First-principles data

monoclinic HfO2 (space group P21/c), Si on Hf's site next to W on Hf's site, charge +1, spin 1/2, about C1 symmetry, nucleus: Hf with 7 O at 2.04 to 2.25 Å, 3.42 Å from the atom with the most spin; r2SCAN on HSE06 geometries (remark: hardly checked against measurements for such a metal; the isotropic part lacks core polarization); Hf-177 isotropic HFCC: 14.3 MHz; dipolar ¹⁷⁷Hf hyperfine coupling constant T (A∥ = a$_{iso}$ + 2T): 0.36 MHz
bare anatase TiO2(101), C atom (bonded to 2 H and 2 C; one of 2 alike) of intact adsorbed BuSH, coverage 0.86 per nm²; r2SCAN on r2SCAN+rVV10 geometries; Bader atomic charge q(C) in the electronic ground state: 0.05 e; Bader charge of C with the core hole (hole charge included): -1.07 e; gain in QTAIM electron population of the adsorbate due to the core hole (exaggerates the charge transfer): 0.10; peak-to-peak variation of the initial-state carbon 1s shift among like atoms: 0.17 eV